## Li2MgGe (space group Fm-3m)
DFT (r2SCAN) results
D_calc: 2.94 g/cm³
energy of cohesion: 2.48 eV/atom
total DOS at the Fermi energy: 0.169 per eV per atom

## trigonal Ti2V2BeC4 (space group No. 156)
DFT-LDA results
D_calc: 5.41 g/cm³
total DOS at the Fermi energy: 0.42 per eV per atom

## monoclinic NiTi2S4 (space group No. 12)
DFT (r2SCAN) results
D_calc: 4.12 g/cm³
formation energy with respect to competing phases: 8 meV per atom
energy of cohesion: 5.03 eV/atom
total DOS at the Fermi energy: 0.32 per eV per atom

## orthorhombic magnesium tetraboride (MgB4) (space group No. 62)
DFT (r2SCAN) results
D_calc: 2.52 g/cm³
formation energy with respect to competing phases: -7 meV per atom
energy of cohesion: 5.47 eV/atom
measured: density = 2.495 g/cm³ (pycnometry)

## Ca2SnO4 (space group Pbam)
DFT (r2SCAN) results
D_calc: 4.79 g/cm³
formation energy with respect to competing phases: -26 meV per atom
energy of cohesion: 5.42 eV/atom

## orthorhombic bismuth telluroiodide (BiTeI) (space group No. 62)
r2SCAN+rVV10 results
D_calc: 6.92 g/cm³
formation energy with respect to competing phases: 34 meV per atom
energy of cohesion: 2.54 eV/atom
measured: BiTeI (P3m1): density = 6.91 g/cm³

## trigonal Tl2TeO6 (space group No. 150)
r2SCAN+rVV10 results
D_calc: 8.78 g/cm³
formation energy with respect to competing phases: -42 meV per atom
energy of cohesion: 3.72 eV/atom

## hexagonal CdWN2 (space group No. 194)
DFT (r2SCAN) results
D_calc: 11.89 g/cm³
formation energy with respect to competing phases: 171 meV per atom
energy of cohesion: 4.84 eV/atom
total DOS at the Fermi energy: 0.10 per eV per atom